First-principles data

| formula | case | method | remark | net Mo GPC at 300 °C [atoms/nm²] | net Mo GPC at 400 °C [atoms/nm²] |
|---|---|---|---|---|---|
| thermal ALD of Mo on Mo(110) from MoH2Cp2, then O2, then H2 | doses: 10 Pa for 2 s then 100 Pa for 10 s then 100 Pa for 10 s, with 5 s purges | a mean-field microkinetic model on RPBE//rev-vdW-DF2 (worse than guessing on published processes) | this model missed its lab check; the model has no sink for the precursor's carbon, so any that stays limits growth; saturation is unsure, as dense layers rebuild the surface; self-limited growth | 1.3 | 1.3 |